Simulation summary

Crystal; Space group; Functional; Computed Eg^dir [eV]
BaAl₂Se₄; Ama2, No. 40; HSE06 hybrid DFT; 4.00
BaHfF₆; Fm3̄m, No. 225; HSE06 hybrid DFT; 9.11
Mg₂CrV₂O₆; C2, No. 5; r2SCAN+rVV10; 0.71
B₂CS; Pna2₁, No. 33; HSE06 hybrid DFT; 2.35